[HSE06-D3(BJ)//r2SCAN+rVV10] hydroxylated (101) face of α-cristobalite (SiO2) bearing 4.9 Q³ silanols per nm², etch step (*CH2)SiF3 + HCl(g) → *CH3 + SiClF3(g) (HCl breaking the last Si-C back bond), lateral cell size: 1.63 nm² (remark: not checked against measurements): adsorption energy before reaction (negative if bound) = -0.47 eV, reaction energy (from the separated reactants to the separated products) = -0.45 eV, reaction energy (from the separated reactants to the adsorbed products, before desorption) = -0.68 eV, desorption energy of the gaseous product = 0.23 eV